DFT results

r2SCAN gives Ti6Ga3N2 in P63/mcm a bulk modulus of 141 GPa. r²SCAN+rVV10 predicts that a NaBr(100) (Fm-3m)/CuGaO2(01-12) (R-3m) stack has a work of separation of 0.386 J/m², a shortest distance across of 2.81 Å and an interface dipole of -0.533 eV. a dielectric-dependent hybrid + spin-orbit coupling gives the interface of β-(AlxGa1−x)2O3 (x = 0.125) with β-(AlxGa1−x)2O3 (x = 0.375) grown on β-Al0.25Ga1.75O3(010) an electron barrier from the first layer into the second of 0.535 eV, a calculated first layer's gap of 5.31 eV and a calculated second layer's gap of 5.85 eV. r²SCAN+rVV10 with HSE06 band edges predicts that a MgS(100) (Fm-3m)/AuI(001) (P42/ncm) stack has a valence offset (film less substrate) of -0.821 eV and a conduction offset (film less substrate) of 0.912 eV. r²SCAN+rVV10 predicts that Fd-3m LiGa(110) on Fm-3m LiI(100) (remark: this method failed a lab check: work of separation) has a work of separation of 0.340 J/m². r²SCAN+rVV10 with HSE06 band edges gives a CaTiO3(010) (Pnma)/Cu2ZnSnS4(100) (I-4) stack a valence offset (film less substrate) of -1.52 eV and a conduction offset (film less substrate) of 1.08 eV. r²SCAN+rVV10 gives a Ti2GaN(0001) (P63/mmc)/WSe2(0001) (P63/mmc) stack (remark: this method failed a lab check: work of separation) a work of separation of 1.59 J/m². HSE06 predicts that ordered Hg0.5Cd0.5S in I-42d has a complexity factor of the electrons in HSE06 of 0.9, an electron mass in HSE06, in the lightest direction of 0.13 mₑ, an electron mass in HSE06, in the heaviest direction of 0.13 mₑ, an assured complexity factor of the electrons in HSE06 of 0.9, an assured density-of-states mass of the electrons in HSE06 of 0.12 mₑ and a least vertical distance from the electrons' band to the next, near its edge, in HSE06, up to 5 eV of 3.04 eV. r²SCAN+rVV10 predicts that Fm-3m Cu(110) on Fm-3m Cs2GeF6(110) has a shortest distance across of 2.17 Å and an interface dipole of 0.978 eV. r2SCAN predicts that Ti4Ta9V5Ge6C12 in P3m1 has a bulk modulus of 217 GPa. r2SCAN gives Mg2Zn2InNS4 in P3m1 a volume of 18.0 Å³/atom. r²SCAN+rVV10 with HSE06 band edges gives a ZnS(110) (F-43m)/MgF2(110) (P42/mnm) stack a valence offset (film less substrate) of 4.56 eV and a conduction offset (film less substrate) of -1.66 eV.